tetragonal CdTaN2 (space group P4/mmm) by GGA-PBEsol → stiffness matrix element C13 179.0 GPa, stiffness matrix element C33 409.3 GPa, stiffness matrix element C44 87.75 GPa, free-carrier plasma energy averaged over all directions 5.562 eV, intraband plasma frequency ωp (E ∥ ab) 6.019 eV, c-axis Drude plasma frequency 4.511 eV
tetragonal PdNiCuSi (space group I-4m2) by MACE-MPA-0 (machine-learned potential) (remark: doubtful: the cell is unstable against strain in DFT) → stiffness matrix element C11 180.5 GPa, stiffness matrix element C12 185.7 GPa, stiffness matrix element C13 171.2 GPa, stiffness matrix element C33 228.2 GPa, stiffness matrix element C44 59.50 GPa
OsO2 (space group P42/mnm), +1.8% shear strain between [110] and [001] by r²SCAN → electron-phonon resistivity at 300 K 19 μΩ·cm; vs lab value: unstrained OsO2 (P42/mnm): resistivity 60 μΩ cm (300 K)
monoclinic RhAlBr6 (space group C2), in the unit cell of RhAlCl6 by HSE06+D3 → avg. NN distance rNN 2.434 Å, mean distance between the bromine site and the 2 closest atoms 2.435 Å
L12 titanium trialuminide (space group Pm-3m) by GGA-PBEsol → V/N 15 Å³/atom
trigonal ordered Cd0.75Hg0.25SnSe (space group P3m1) by GGA-PBEsol → formation energy from the elements -0.2 eV/atom
orthorhombic Cu2GeSSe2 (space group Cmc2_1) by B3LYP → calculated Eg^dir 1.256 eV
triclinic ordered AgAl0.5Ga0.5S0.5Se1.5 (space group P1) by GGA-PBEsol → bulk modulus 47 GPa